Relaxed structures from a DFT study of Al on Si's site at the perfect 60° dislocation in Si (Fd-3m)

They can include metastable forms and reference structures, such as a clean host or a free molecule. Learned potentials proposed many of the starting structures, and made any amorphous part.

The defect in the dipole's cell (AlSi575, charge -1), relaxed in r2SCAN:
576
Lattice="18.2425 -18.9558 -1.0481 21.6862 18.9558 0.6063 0 0 15.3992" pbc="T T T"
Si 23.824 -0.397 -0.168
Si 25.971 0.427 -0.193
Si 17.626 -2.762 -0.06
Si 19.822 -16.2 0.008
Si 22.108 -15.402 0.021
Si 15.477 -3.599 0.007
Si 22.106 -3.559 -0.031
Si 24.313 -2.738 -0.012
Si 15.479 -15.433 0.064
Si 15.636 -13.082 0.133
Si 22.273 -13.034 0.071
Si 17.841 -12.251 0.088
Si 24.547 -12.27 0.112
Si 17.889 -9.892 0.106
Si 24.593 -9.876 0.109
Si 20.099 -9.087 0.082
Si 13.498 -6.837 0.144
Si 20.047 -6.723 0.052
Si 26.84 -6.648 0.124
Si 15.639 -5.952 0.087
Si 22.257 -5.926 0.051
Si 29.085 -3.288 0.14
Si 11.298 -3.181 0.142
Si 13.537 -9.155 0.173
Si 26.849 -9.072 0.169
Si 29.09 -5.744 0.188
Si 11.338 -9.889 0.34
Si 10.893 -0.932 0.33
Si 31.537 -2.618 0.355
Si 9.127 -6.144 0.48
Si 38.798 -0.424 0.51
Si 32.259 -0.316 0.471
Si 34.523 0.393 0.531
Si 6.912 -6.788 0.602
Si 9.143 -3.859 0.586
Si 34.947 2.734 0.723
Si 4.99 -2.747 0.754
Si 30.794 3.816 0.885
Si 33.02 6.76 0.877
Si 5.437 -0.411 0.967
Si 7.711 0.31 1.037
Si 1.147 0.413 0.971
Si 30.807 6.104 0.996
Si 8.401 2.62 1.132
Si 28.597 9.862 1.137
Si 29.084 0.841 1.23
Si 28.649 3.095 1.31
Si 10.842 3.291 1.341
Si 10.841 5.745 1.296
Si 26.444 6.808 1.323
Si 13.086 9.064 1.315
Si 26.399 9.127 1.302
Si 24.302 13.068 1.347
Si 17.677 5.912 1.432
Si 24.301 5.928 1.39
Si 13.094 6.637 1.36
Si 19.889 6.708 1.429
Si 19.836 9.072 1.399
Si 15.342 9.865 1.374
Si 22.048 9.876 1.374
Si 22.095 12.236 1.394
Si 15.387 12.26 1.372
Si 17.663 13.023 1.412
Si 24.457 15.419 1.416
Si 15.622 2.725 1.495
Si 22.316 2.746 1.537
Si 17.831 3.546 1.514
Si 24.471 3.574 1.461
Si 17.829 15.392 1.461
Si 20.117 16.189 1.474
Si 13.974 -0.458 1.675
Si 20.531 -0.414 1.731
Si 16.112 0.388 1.664
Si 22.704 0.402 1.739
Si 27.179 -0.291 1.786
Si 18.758 -15.399 1.945
Si 18.755 -3.569 1.882
Si 25.54 -3.499 1.946
Si 14.375 -2.809 1.927
Si 20.938 -2.761 1.871
Si 16.522 -16.236 1.968
Si 18.929 -13.039 2.002
Si 21.167 -12.239 1.997
Si 21.218 -9.871 2.006
Si 16.793 -9.099 2.036
Si 23.456 -9.081 2.024
Si 16.736 -6.746 2.012
Si 23.418 -6.702 1.987
Si 18.919 -5.93 1.969
Si 25.651 -5.883 2.025
Si 12.363 -3.91 2.046
Si 27.776 -2.604 2.009
Si 14.575 -12.264 2.066
Si 14.61 -9.927 2.095
Si 27.974 -9.92 2.112
Si 30.226 -6.613 2.136
Si 12.433 -6.192 2.122
Si 32.518 -5.876 2.247
Si 10.234 -9.167 2.303
Si 32.638 -3.489 2.283
Si 34.989 -2.759 2.349
Si 31.192 0.697 2.308
Si 10.228 -6.867 2.365
Si 35.521 -0.43 2.446
Si 5.864 -5.965 2.549
Si 8.124 -2.952 2.546
Si 37.784 0.38 2.461
Si 5.938 -3.639 2.647
Si 33.958 3.612 2.669
Si 10.846 -0.9 2.774
Si 31.757 2.931 2.761
Si 34.056 5.941 2.773
Si 2.191 -0.397 2.897
Si 4.48 0.405 2.936
Si 8.569 -0.671 2.957
Si 4.954 2.743 2.994
Si 29.714 6.819 2.968
Si 29.696 9.122 3.032
Si 7.3 3.465 3.06
Si 7.42 5.857 3.093
Si 27.548 6.039 3.232
Si 9.709 6.6 3.198
Si 11.962 9.908 3.221
Si 25.31 9.932 3.219
Si 12.149 2.625 3.322
Si 27.652 3.713 3.331
Si 14.285 5.878 3.305
Si 16.52 6.693 3.344
Si 23.194 6.724 3.312
Si 16.481 9.073 3.308
Si 23.138 9.079 3.291
Si 18.72 9.86 3.324
Si 18.771 12.229 3.334
Si 25.344 12.259 3.256
Si 21.013 13.029 3.329
Si 25.561 2.793 3.412
Si 14.395 3.495 3.383
Si 21.178 3.557 3.441
Si 21.008 5.916 3.36
Si 21.189 15.39 3.388
Si 23.433 16.222 3.369
Si 12.687 0.305 3.502
Si 18.994 2.748 3.46
Si 17.217 -0.424 3.632
Si 19.378 0.4 3.626
Si 23.907 -0.391 3.693
Si 26.069 0.479 3.695
Si 22.107 -3.555 3.818
Si 17.633 -2.767 3.797
Si 24.32 -2.738 3.84
Si 19.824 -16.197 3.859
Si 15.469 -15.433 3.902
Si 22.106 -15.394 3.871
Si 22.273 -13.028 3.92
Si 17.84 -12.252 3.935
Si 20.099 -9.086 3.93
Si 20.048 -6.721 3.898
Si 15.638 -5.958 3.942
Si 22.261 -5.922 3.898
Si 15.487 -3.603 3.852
Si 11.221 -3 3.855
Si 15.63 -13.078 3.972
Si 24.546 -12.265 3.959
Si 17.888 -9.892 3.954
Si 24.593 -9.873 3.957
Si 26.849 -9.072 4.017
Si 13.511 -6.875 4.049
Si 26.839 -6.647 3.972
Si 29.09 -5.757 4.035
Si 29.079 -3.307 3.984
Si 13.541 -9.185 4.053
Si 11.335 -9.908 4.195
Si 31.511 -2.637 4.195
Si 32.087 -0.304 4.232
Si 9.135 -6.099 4.317
Si 34.423 0.406 4.335
Si 6.922 -6.759 4.442
Si 9.135 -3.8 4.41
Si 38.816 -0.432 4.371
Si 5.016 -2.748 4.62
Si 34.928 2.735 4.561
Si 33.013 6.739 4.734
Si 1.141 0.417 4.819
Si 30.803 3.78 4.764
Si 5.539 -0.423 4.856
Si 30.798 6.079 4.858
Si 7.882 0.289 4.974
Si 8.434 2.626 4.993
Si 28.599 9.888 4.98
Si 26.426 6.855 5.12
Si 26.393 9.166 5.122
Si 10.858 3.299 5.2
Si 10.848 5.749 5.151
Si 24.296 5.942 5.235
Si 13.098 6.639 5.211
Si 13.088 9.064 5.166
Si 19.835 9.072 5.25
Si 15.345 9.862 5.226
Si 22.048 9.876 5.223
Si 22.097 12.237 5.244
Si 15.391 12.254 5.225
Si 24.306 13.066 5.205
Si 15.61 2.726 5.341
Si 28.714 2.977 5.296
Si 24.449 3.587 5.321
Si 17.673 5.909 5.282
Si 19.886 6.706 5.28
Si 17.666 13.016 5.264
Si 17.835 15.382 5.313
Si 24.473 15.42 5.278
Si 20.119 16.184 5.324
Si 22.3 2.754 5.382
Si 17.825 3.541 5.363
Si 13.839 -0.503 5.497
Si 16.003 0.376 5.498
Si 20.541 -0.414 5.562
Si 22.701 0.41 5.556
Si 18.759 -3.572 5.735
Si 20.94 -2.761 5.721
Si 27.243 -0.316 5.682
Si 16.51 -16.233 5.812
Si 18.752 -15.403 5.794
Si 21.165 -12.241 5.848
Si 23.416 -6.703 5.838
Si 18.928 -5.931 5.819
Si 12.291 -3.74 5.809
Si 25.539 -3.504 5.799
Si 14.376 -2.812 5.764
Si 18.925 -13.042 5.852
Si 14.592 -12.277 5.922
Si 21.216 -9.872 5.857
Si 16.799 -9.097 5.887
Si 23.455 -9.084 5.874
Si 16.745 -6.742 5.863
Si 12.385 -6.065 5.938
Si 25.65 -5.887 5.878
Si 27.787 -2.634 5.863
Si 14.628 -9.952 5.954
Si 27.975 -9.914 5.962
Si 30.228 -6.61 5.987
Si 10.238 -9.147 6.143
Si 32.518 -5.869 6.093
Si 32.639 -3.478 6.129
Si 10.219 -6.844 6.204
Si 34.988 -2.755 6.192
Si 31.373 0.654 6.237
Si 35.473 -0.419 6.256
Si 37.76 0.384 6.29
Si 5.881 -5.959 6.405
Si 8.186 -2.951 6.419
Si 29.091 0.886 6.407
Si 5.983 -3.629 6.511
Si 33.999 3.621 6.533
Si 31.81 2.94 6.634
Si 34.071 5.948 6.629
Si 2.178 -0.396 6.728
Si 4.445 0.416 6.746
Si 4.954 2.748 6.835
Si 29.707 6.847 6.81
Si 8.771 -0.727 6.915
Si 7.301 3.48 6.9
Si 7.42 5.867 6.938
Si 29.699 9.147 6.873
Si 27.5 6.173 7.047
Si 9.709 6.607 7.047
Si 27.576 3.889 7.107
Si 23.141 9.085 7.141
Si 11.963 9.91 7.072
Si 25.322 9.919 7.076
Si 25.359 12.253 7.109
Si 12.152 2.594 7.181
Si 25.559 2.797 7.249
Si 14.393 3.485 7.237
Si 14.283 5.87 7.158
Si 21.012 5.916 7.21
Si 16.517 6.687 7.195
Si 23.197 6.731 7.164
Si 16.48 9.067 7.159
Si 18.719 9.856 7.175
Si 18.77 12.224 7.186
Si 21.01 13.024 7.18
Si 21.184 15.384 7.237
Si 23.421 16.223 7.213
Si 18.992 2.749 7.309
Si 21.175 3.556 7.295
Si 17.21 -0.42 7.446
Si 12.751 0.279 7.427
Si 23.818 -0.398 7.519
Si 19.383 0.399 7.453
Si 25.959 0.446 7.509
Si 17.623 -2.762 7.639
Si 19.826 -16.2 7.708
Si 22.11 -15.402 7.721
Si 15.475 -3.598 7.707
Si 22.105 -3.558 7.668
Si 24.313 -2.736 7.689
Si 15.482 -15.433 7.764
Si 15.636 -13.082 7.833
Si 22.275 -13.033 7.77
Si 17.842 -12.251 7.787
Si 24.548 -12.269 7.811
Si 17.889 -9.891 7.805
Si 24.594 -9.874 7.809
Si 20.1 -9.085 7.781
Si 13.498 -6.834 7.844
Si 20.048 -6.722 7.751
Si 26.842 -6.645 7.825
Si 15.639 -5.951 7.786
Si 22.259 -5.924 7.75
Si 29.094 -3.298 7.845
Si 11.299 -3.179 7.842
Si 13.538 -9.152 7.873
Si 26.85 -9.071 7.868
Si 29.096 -5.753 7.889
Si 11.339 -9.882 8.04
Si 10.892 -0.931 8.031
Si 31.539 -2.628 8.055
Si 9.127 -6.142 8.18
Si 38.809 -0.427 8.21
Si 32.227 -0.316 8.161
Si 34.507 0.398 8.22
Si 6.912 -6.784 8.301
Si 9.143 -3.857 8.285
Si 34.949 2.734 8.427
Si 4.991 -2.748 8.454
Si 30.794 3.842 8.593
Si 33.023 6.768 8.577
Si 5.438 -0.413 8.668
Si 7.712 0.309 8.737
Si 1.155 0.411 8.671
Si 30.807 6.128 8.697
Si 8.402 2.619 8.832
Si 28.596 9.867 8.837
Si 29.044 0.922 8.861
Si 28.633 3.174 9.018
Si 10.843 3.29 9.042
Si 10.842 5.744 8.996
Si 26.429 6.836 9.015
Si 13.087 9.062 9.016
Si 26.391 9.148 8.994
Si 24.302 13.066 9.048
Si 17.677 5.913 9.132
Si 24.293 5.937 9.088
Si 13.095 6.636 9.06
Si 19.889 6.709 9.13
Si 19.837 9.072 9.1
Si 15.344 9.862 9.075
Si 22.049 9.876 9.074
Si 22.096 12.236 9.094
Si 15.39 12.257 9.074
Si 17.665 13.02 9.112
Si 24.458 15.417 9.117
Si 15.622 2.726 9.195
Si 22.303 2.75 9.234
Si 17.83 3.547 9.214
Si 24.454 3.583 9.169
Si 17.833 15.388 9.163
Si 20.12 16.187 9.174
Si 13.973 -0.457 9.376
Si 20.524 -0.414 9.421
Si 16.111 0.388 9.365
Si 22.695 0.406 9.427
Si 27.178 -0.285 9.459
Si 18.759 -15.399 9.644
Si 18.754 -3.569 9.58
Si 25.543 -3.492 9.647
Si 14.375 -2.808 9.627
Si 20.937 -2.76 9.57
Si 16.523 -16.237 9.667
Si 18.929 -13.039 9.701
Si 21.168 -12.238 9.696
Si 21.219 -9.87 9.706
Si 16.794 -9.098 9.735
Si 23.457 -9.079 9.723
Si 16.736 -6.745 9.711
Si 23.42 -6.699 9.687
Si 18.919 -5.929 9.667
Si 25.653 -5.879 9.726
Si 12.364 -3.908 9.746
Si 27.784 -2.599 9.705
Si 14.575 -12.263 9.765
Si 14.611 -9.926 9.794
Si 27.974 -9.92 9.812
Si 30.227 -6.616 9.839
Si 12.435 -6.19 9.822
Si 32.518 -5.876 9.946
Si 10.236 -9.162 10.003
Si 32.637 -3.489 9.988
Si 34.989 -2.759 10.047
Si 31.169 0.716 9.985
Si 10.229 -6.863 10.065
Si 35.52 -0.429 10.132
Si 37.784 0.38 10.149
Si 8.125 -2.953 10.246
Si 5.865 -5.966 10.251
Si 5.938 -3.639 10.348
Si 33.955 3.614 10.368
Si 10.846 -0.9 10.476
Si 31.75 2.945 10.465
Si 34.056 5.944 10.473
Si 2.194 -0.399 10.598
Si 4.481 0.404 10.636
Si 8.569 -0.671 10.658
Si 4.955 2.742 10.694
Si 29.716 6.83 10.673
Si 29.697 9.131 10.733
Si 7.301 3.465 10.759
Si 7.42 5.856 10.793
Si 27.536 6.079 10.916
Si 9.709 6.6 10.897
Si 11.962 9.906 10.922
Si 25.311 9.931 10.926
Si 12.15 2.625 11.022
Si 27.627 3.77 11.03
Si 14.286 5.878 11.006
Si 16.521 6.692 11.045
Si 23.193 6.726 11.017
Si 16.482 9.072 11.01
Si 23.137 9.08 10.993
Si 18.721 9.859 11.025
Si 18.772 12.228 11.035
Si 25.344 12.258 10.959
Si 21.014 13.028 11.03
Si 25.557 2.801 11.107
Si 14.396 3.495 11.084
Si 21.177 3.557 11.145
Si 21.009 5.916 11.061
Si 21.19 15.389 11.089
Si 23.434 16.219 11.07
Si 12.688 0.305 11.204
Si 18.994 2.749 11.161
Si 17.221 -0.422 11.332
Si 19.384 0.401 11.325
Si 23.9 -0.388 11.368
Si 26.057 0.483 11.373
Si 22.108 -3.554 11.516
Si 17.635 -2.766 11.496
Si 24.321 -2.737 11.542
Si 19.823 -16.197 11.558
Si 15.465 -15.432 11.599
Si 22.105 -15.395 11.57
Si 22.272 -13.029 11.619
Si 17.839 -12.252 11.634
Si 20.099 -9.086 11.629
Si 20.048 -6.721 11.597
Si 15.641 -5.955 11.642
Si 22.26 -5.923 11.598
Si 15.489 -3.601 11.552
Si 11.221 -3 11.556
Si 15.63 -13.078 11.67
Si 24.545 -12.266 11.658
Si 17.888 -9.892 11.653
Si 24.592 -9.874 11.657
Si 26.847 -9.073 11.716
Si 13.514 -6.871 11.748
Si 26.836 -6.649 11.674
Si 29.087 -5.754 11.734
Si 29.074 -3.304 11.691
Si 13.546 -9.18 11.752
Si 11.341 -9.901 11.895
Si 31.506 -2.626 11.893
Si 32.09 -0.296 11.92
Si 9.136 -6.099 12.018
Si 34.42 0.408 12.013
Si 6.922 -6.761 12.144
Si 9.136 -3.8 12.111
Si 38.81 -0.43 12.066
Si 5.016 -2.749 12.321
Si 34.924 2.736 12.26
Si 33.019 6.749 12.434
Si 1.137 0.418 12.516
Si 30.79 3.79 12.464
Si 5.538 -0.424 12.558
Si 30.81 6.082 12.555
Si 7.881 0.289 12.675
Si 8.434 2.625 12.693
Si 28.601 9.886 12.684
Si 26.432 6.848 12.835
Si 26.396 9.16 12.829
Si 28.697 2.964 12.912
Si 10.857 3.299 12.9
Si 10.848 5.749 12.851
Si 24.3 5.939 12.937
Si 13.098 6.639 12.911
Si 13.087 9.065 12.867
Si 15.344 9.863 12.926
Si 22.049 9.876 12.926
Si 22.097 12.237 12.946
Si 15.39 12.256 12.926
Si 24.308 13.063 12.909
Si 15.612 2.725 13.043
Si 24.455 3.584 13.027
Si 17.674 5.908 12.984
Si 19.888 6.705 12.983
Si 19.837 9.071 12.951
Si 17.665 13.018 12.963
Si 17.833 15.384 13.013
Si 24.473 15.417 12.98
Si 20.117 16.185 13.023
Si 22.306 2.753 13.083
Si 17.827 3.54 13.065
Si 13.842 -0.503 13.198
Si 16.008 0.376 13.199
Si 20.553 -0.412 13.261
Si 27.166 -0.359 13.338
Si 22.717 0.409 13.256
Si 18.762 -3.57 13.434
Si 20.944 -2.76 13.421
Si 16.505 -16.234 13.51
Si 18.747 -15.405 13.493
Si 21.161 -12.246 13.547
Si 23.405 -6.718 13.537
Si 18.929 -5.929 13.519
Si 12.292 -3.741 13.509
Si 25.528 -3.531 13.5
Si 14.377 -2.812 13.464
Si 18.922 -13.045 13.551
Si 14.595 -12.274 13.621
Si 21.211 -9.879 13.556
Si 16.801 -9.095 13.587
Si 23.447 -9.094 13.573
Si 16.747 -6.74 13.562
Si 12.386 -6.066 13.638
Si 25.635 -5.907 13.579
Si 27.754 -2.651 13.557
Si 14.631 -9.949 13.654
Si 27.974 -9.914 13.661
Si 30.225 -6.605 13.688
Si 10.238 -9.15 13.844
Si 32.515 -5.862 13.791
Si 32.634 -3.47 13.828
Si 10.22 -6.847 13.905
Si 34.983 -2.751 13.889
Si 35.463 -0.414 13.948
Si 31.431 0.642 13.944
Si 37.751 0.384 13.984
Si 5.882 -5.96 14.106
Si 8.186 -2.952 14.119
Al 29.082 0.825 14.096
Si 5.982 -3.63 14.211
Si 33.992 3.629 14.23
Si 31.812 2.926 14.319
Si 34.077 5.951 14.327
Si 2.172 -0.394 14.427
Si 4.441 0.417 14.445
Si 4.952 2.748 14.535
Si 29.71 6.837 14.51
Si 8.77 -0.728 14.615
Si 7.3 3.48 14.6
Si 7.419 5.867 14.638
Si 29.701 9.137 14.575
Si 9.708 6.608 14.746
Si 27.613 3.846 14.783
Si 27.513 6.135 14.756
Si 23.143 9.081 14.843
Si 11.961 9.914 14.771
Si 25.327 9.909 14.784
Si 25.361 12.246 14.813
Si 12.152 2.594 14.881
Si 25.581 2.781 14.943
Si 14.393 3.485 14.937
Si 14.283 5.871 14.858
Si 21.017 5.913 14.912
Si 16.517 6.688 14.895
Si 23.202 6.727 14.866
Si 16.479 9.068 14.859
Si 18.718 9.857 14.875
Si 18.769 12.226 14.886
Si 21.008 13.026 14.879
Si 21.181 15.386 14.937
Si 23.418 16.224 14.912
Si 18.997 2.747 15.011
Si 21.182 3.553 14.997
Si 17.218 -0.419 15.146
Si 12.752 0.279 15.126
Si 19.394 0.399 15.155
